formula & space group & theory & energy depth of the 5d state of trivalent cerium below the conduction-band edge [eV] \\
\hline
Na2CaP4O12 & P4/nbm, No. 125 & PBEsol, at the excited state's structure & 0.90 \\